Simulation summary

compound & system & theory & remark & result \\
\hline
decomposition of an adsorbed EtCp ligand to adsorbed cyclo[C(CH2CH3)CCHCHCH] and adsorbed H on Ru(10-15) & - & optB88-vdW//rev-vdW-DF2 & the same calculation in rev-vdW-DF2 missed its lab check & transition-state energy relative to the adsorbed reactant 0.64 eV \\
bond scission of adsorbed CHNH that gives CNH* and H* on iridium (111) & - & RPBE//rev-vdW-DF2 & - & transition-state energy relative to the adsorbed reactant 0.99 eV \\
reaction MoH(Cp)* → MoH* + (Cp)* on Mo(321) & - & r2SCAN+rVV10//rev-vdW-DF2 & the same calculation in rev-vdW-DF2 missed its lab check; only an estimate, as no saddle converged & transition-state energy relative to the adsorbed reactant 1.44 eV \\
bond scission of adsorbed CH2CH that gives C2H2* and H* on rhodium (211) & - & r2SCAN+rVV10//rev-vdW-DF2 & the same calculation in rev-vdW-DF2 missed its lab check; the slab's lower magnetic state isn't used & transition-state energy relative to the adsorbed reactant 0.23 eV \\
CH2OH* → CHOH* + H* on Ru/Si-terminated RuSi(110) with the CsCl structure & - & r2SCAN+rVV10//rev-vdW-DF2 & the same calculation in rev-vdW-DF2 missed its lab check & transition-state energy relative to the adsorbed reactant 0.74 eV \\
SiCl2I* dissociation to SiClI* and Cl* on Mo/Si-terminated t-MoSi2(110) & - & optB88-vdW//rev-vdW-DF2 & the same calculation in rev-vdW-DF2 missed its lab check & transition-state energy relative to the adsorbed reactant 0.07 eV \\
CH3NCCH2* fragmentation step giving CH3N* + CH2C* on an Al3Sc(111) slab with an Al/Sc mixed termination & - & optB88-vdW//rev-vdW-DF2 & the same calculation in rev-vdW-DF2 missed its lab check & transition-state energy relative to the adsorbed reactant 0.98 eV; transition-state energy referenced to the vapor-phase reactant -1.62 eV \\
fragmentation of surface-bound CH3NC(CH2)NCH3 into surface-bound CH3NCNCH3 and CH2 on silicon-terminated CoSi2(111) with 16.1 predeposited silicon atoms per square nanometer & periodic surface cell of 1.12 square nanometres & rev-vdW-DF2 & this method missed its lab check on clean surfaces' barriers; the barrier may be too high, as the path starts above the reactants' lowest state; the surface itself rearranges & transition-state energy relative to the adsorbed reactant 1.94 eV; reverse Ea relative to isolated adsorbed products 0.82 eV \\